{"compound": "Sr8Hf7VN16", "space_group": "C2/m", "method": "PBEsol", "density [g/cm³]": 8.45, "energy above competing phases [meV/atom]": 83, "states at Fermi level [per eV per atom]": 0.14}